Task: estimate the PET-OMat-S (machine-learned potential) result for cubic CoLa2MnO6 (space group Fm-3m).
Answer: Voigt–Reuss–Hill shear modulus 80.09 GPa, isotropic Young's modulus in the Voigt–Reuss–Hill (VRH) scheme 205.7 GPa, second-order elastic constant C11 256.0 GPa, second-order elastic constant C12 110.3 GPa and second-order elastic constant C44 85.35 GPa

Q: What does PET-OMat-S (machine-learned potential) give for tetragonal Al2GaN4Y (space group P-42m) (with the lattice vectors of ScGaAl2N4)?
A: The Voigt–Reuss–Hill shear modulus is 45.35 GPa, the isotropic Young's modulus in the Voigt–Reuss–Hill (VRH) scheme is 126.5 GPa, the second-order elastic constant C11 is 241.9 GPa, the second-order elastic constant C12 is 174.4 GPa, the second-order elastic constant C13 is 178.0 GPa and the second-order elastic constant C33 is 245.7 GPa.

Q: What does GGA-PBEsol give for orthorhombic AlAsPSc (space group Pmn2_1) (remark: doubtful)?
A: The Voigt–Reuss–Hill shear modulus is 17.80 GPa, the isotropic Young's modulus in the Voigt–Reuss–Hill (VRH) scheme is 49.02 GPa, the ν_VRH is 0.377, the polycrystalline P-wave velocity is 5.209 km s⁻¹, the polycrystalline shear wave velocity is 2.313 km s⁻¹ and the Debye temperature derived from elastic moduli is 276.5 K.

Q: What does MACE-MPA-0 (machine-learned potential) give for cubic elpasolite CrF6K2Na?
A: The Voigt–Reuss–Hill shear modulus is 25.70 GPa, the isotropic Young's modulus in the Voigt–Reuss–Hill (VRH) scheme is 63.48 GPa, the second-order elastic constant C11 is 80.66 GPa, the second-order elastic constant C12 is 19.64 GPa and the second-order elastic constant C44 is 22.90 GPa.

Task: estimate the PET-MAD-S 1.6 (machine-learned potential) result for orthorhombic MoO9Te2 (space group Cmmm).
Answer: Voigt–Reuss–Hill shear modulus 113.3 GPa and isotropic Young's modulus in the Voigt–Reuss–Hill (VRH) scheme 275.2 GPa

Task: estimate the SevenNet-l3i5 (machine-learned potential) result for hexagonal C3N3Ru2Ta4 (space group P-62m).
Answer: Voigt–Reuss–Hill shear modulus 88.03 GPa, isotropic Young's modulus in the Voigt–Reuss–Hill (VRH) scheme 226.2 GPa, second-order elastic constant C11 293.8 GPa, second-order elastic constant C12 97.81 GPa, second-order elastic constant C13 82.72 GPa and second-order elastic constant C33 496.3 GPa

Task: estimate the GFN1-xTB (tight binding) result for rhombohedral Al2As4Ga3P (space group R3m).
Answer: Voigt–Reuss–Hill shear modulus 30.75 GPa, isotropic Young's modulus in the Voigt–Reuss–Hill (VRH) scheme 79.28 GPa, second-order elastic constant C11 109.5 GPa, second-order elastic constant C12 42.23 GPa, second-order elastic constant C13 35.99 GPa and second-order elastic constant C33 116.5 GPa

Task: estimate the SevenNet-l3i5 (machine-learned potential) result for orthorhombic CoFeNiSi6 (space group Imm2).
Answer: Voigt–Reuss–Hill shear modulus 30.70 GPa, isotropic Young's modulus in the Voigt–Reuss–Hill (VRH) scheme 87.15 GPa, ν_VRH 0.419, polycrystalline P-wave velocity 6.710 km s⁻¹, polycrystalline shear wave velocity 2.499 km s⁻¹ and Debye temperature derived from elastic moduli 360.7 K

Q: What does MACE-MPA-0 (machine-learned potential) give for orthorhombic HfN4NbTi2 (space group Pmm2)?
A: The Voigt–Reuss–Hill shear modulus is 116.9 GPa, the isotropic Young's modulus in the Voigt–Reuss–Hill (VRH) scheme is 304.6 GPa, the ν_VRH is 0.302, the polycrystalline P-wave velocity is 7.024 km s⁻¹, the polycrystalline shear wave velocity is 3.739 km s⁻¹ and the Debye temperature derived from elastic moduli is 568.0 K.

Q: What does rigid-ion Morse (force field) give for ilmenite MgO3Sn?
A: The Voigt–Reuss–Hill shear modulus is 68.86 GPa, the isotropic Young's modulus in the Voigt–Reuss–Hill (VRH) scheme is 179.2 GPa, the second-order elastic constant C11 is 286.4 GPa, the second-order elastic constant C12 is 115.6 GPa, the second-order elastic constant C13 is 84.22 GPa and the second-order elastic constant C33 is 225.6 GPa.

Q: What does SevenNet-l3i5 (machine-learned potential) give for Ti7CrN8 (space group P-3m1)?
A: The Voigt–Reuss–Hill shear modulus is 141.6 GPa, the isotropic Young's modulus in the Voigt–Reuss–Hill (VRH) scheme is 362.4 GPa, the ν_VRH is 0.280, the polycrystalline P-wave velocity is 9.257 km s⁻¹, the polycrystalline shear wave velocity is 5.120 km s⁻¹ and the Debye temperature derived from elastic moduli is 799.4 K.

Q: What does PET-OMAD-S (machine-learned potential) give for trigonal Al2InP3 (space group P3m1) (with the lattice vectors of InAl2As3)?
A: The Voigt–Reuss–Hill shear modulus is 35.56 GPa, the isotropic Young's modulus in the Voigt–Reuss–Hill (VRH) scheme is 85.13 GPa, the second-order elastic constant C11 is 99.24 GPa, the second-order elastic constant C12 is 23.44 GPa, the second-order elastic constant C13 is 16.67 GPa and the second-order elastic constant C33 is 109.4 GPa.

Q: What does rev-vdW-DF2 give for rhombohedral ordered GeS0.5Se0.5 (space group R-3m)?
A: The Voigt–Reuss–Hill shear modulus is 45.27 GPa, the isotropic Young's modulus in the Voigt–Reuss–Hill (VRH) scheme is 108.5 GPa, the second-order elastic constant C11 is 116.6 GPa, the second-order elastic constant C12 is 24.71 GPa, the second-order elastic constant C13 is 38.81 GPa and the second-order elastic constant C33 is 101.7 GPa.

Task: estimate the SevenNet-l3i5+D3(BJ) (machine-learned potential) result for cubic NiSbY (space group F-43m).
Answer: Voigt–Reuss–Hill shear modulus 37.88 GPa, isotropic Young's modulus in the Voigt–Reuss–Hill (VRH) scheme 101.9 GPa, second-order elastic constant C11 184.1 GPa, second-order elastic constant C12 71.97 GPa, second-order elastic constant C44 28.99 GPa and ν_VRH 0.345

Q: What does PET-OMAD-S (machine-learned potential) give for hexagonal B4NbZr (space group P6/mmm)?
A: The Voigt–Reuss–Hill shear modulus is 198.6 GPa, the isotropic Young's modulus in the Voigt–Reuss–Hill (VRH) scheme is 461.5 GPa, the second-order elastic constant C11 is 514.1 GPa, the second-order elastic constant C12 is 58.27 GPa, the second-order elastic constant C13 is 141.9 GPa and the second-order elastic constant C33 is 345.9 GPa.

Task: estimate the SevenNet-l3i5 (machine-learned potential) result for rhombohedral InO3Sc (space group R3c).
Answer: Voigt–Reuss–Hill shear modulus 64.54 GPa, isotropic Young's modulus in the Voigt–Reuss–Hill (VRH) scheme 170.7 GPa, second-order elastic constant C11 265.9 GPa, second-order elastic constant C12 137.3 GPa, second-order elastic constant C13 110.4 GPa and second-order elastic constant C33 211.1 GPa

Q: What does GGA-PBEsol give for orthorhombic ordered In0.75Ga0.25Sb (space group Pmm2)?
A: The Voigt–Reuss–Hill shear modulus is 21.63 GPa, the isotropic Young's modulus in the Voigt–Reuss–Hill (VRH) scheme is 55.86 GPa, the ν_VRH is 0.291, the empirically estimated Vickers hardness is 3.267 GPa, the polycrystalline P-wave velocity is 3.602 km s⁻¹ and the polycrystalline shear wave velocity is 1.956 km s⁻¹.

Task: estimate the PET-OMat-S (machine-learned potential) result for TiMo2NbO8 (space group Pmmm) (remark: doubtful: it relaxed to a cell whose proportions differ from the given one's by over 8%).
Answer: Voigt–Reuss–Hill shear modulus 67.13 GPa, isotropic Young's modulus in the Voigt–Reuss–Hill (VRH) scheme 181.3 GPa, ν_VRH 0.350, polycrystalline P-wave velocity 7.367 km s⁻¹, polycrystalline shear wave velocity 3.536 km s⁻¹ and Debye temperature derived from elastic moduli 518.9 K

Task: estimate the MACE-MPA-0 (machine-learned potential) result for hexagonal ordered W0.5Mo0.5Ni3 (space group P-6m2).
Answer: Voigt–Reuss–Hill shear modulus 88.46 GPa, isotropic Young's modulus in the Voigt–Reuss–Hill (VRH) scheme 232.7 GPa, second-order elastic constant C11 330.1 GPa, second-order elastic constant C12 145.9 GPa, second-order elastic constant C13 140.5 GPa and second-order elastic constant C33 374.8 GPa

Q: What does r²SCAN give for trigonal In3O14Si2Sr3Ta (space group P321) (remark: doubtful: the cell is unstable against strain in DFT)?
A: The Voigt–Reuss–Hill shear modulus is 16.55 GPa, the isotropic Young's modulus in the Voigt–Reuss–Hill (VRH) scheme is 46.96 GPa, the second-order elastic constant C11 is 122.3 GPa, the second-order elastic constant C12 is 88.31 GPa, the second-order elastic constant C13 is 65.11 GPa and the second-order elastic constant C33 is 189.8 GPa.

Task: estimate the GGA-PBE result for tetragonal Cs2NbO6Sb (space group P4/mmm) (remark: doubtful).
Answer: Voigt–Reuss–Hill shear modulus 93.06 GPa, isotropic Young's modulus in the Voigt–Reuss–Hill (VRH) scheme 220.3 GPa, second-order elastic constant C11 240.3 GPa, second-order elastic constant C12 64.73 GPa, second-order elastic constant C13 55.09 GPa and second-order elastic constant C33 215.7 GPa

Q: What does PET-OMat-S (machine-learned potential) give for trigonal Cd3HgS2Te2 (space group P3m1)?
A: The Voigt–Reuss–Hill shear modulus is 13.54 GPa, the isotropic Young's modulus in the Voigt–Reuss–Hill (VRH) scheme is 36.55 GPa, the second-order elastic constant C11 is 58.45 GPa, the second-order elastic constant C12 is 32.94 GPa, the second-order elastic constant C13 is 28.01 GPa and the second-order elastic constant C33 is 69.96 GPa.

Q: What does r²SCAN give for trigonal GaIn2Sb3 (space group P3m1)?
A: The Voigt–Reuss–Hill shear modulus is 23.94 GPa, the isotropic Young's modulus in the Voigt–Reuss–Hill (VRH) scheme is 61.07 GPa, the second-order elastic constant C11 is 80.39 GPa, the second-order elastic constant C12 is 28.98 GPa, the second-order elastic constant C13 is 25.48 GPa and the second-order elastic constant C33 is 87.24 GPa.

Task: estimate the GFN1-xTB (tight binding) result for wurtzite AsIn (space group P6_3mc).
Answer: Voigt–Reuss–Hill shear modulus 14.66 GPa, isotropic Young's modulus in the Voigt–Reuss–Hill (VRH) scheme 40.26 GPa, second-order elastic constant C11 73.54 GPa, second-order elastic constant C12 44.44 GPa, second-order elastic constant C13 37.83 GPa and second-order elastic constant C33 90.80 GPa
In the lab, AsIn (F-43m) shows a shear modulus of 28 GPa and a Young's modulus of 74 GPa.